Gd2ReC2 [Pnma]; r2SCAN; electrons per atom (filled shells, Gd 5d): 2.0; electrons per atom (filled shells, Gd 4f): 7.0; band centre from the Fermi level (filled shells, Gd 4f): -4.85 eV; electrons per atom (filled shells, Re 5d): 5.7; band centre from the Fermi level (filled shells, Re 5d): -3.25 eV; electrons per atom (filled shells, C 2p): 3.2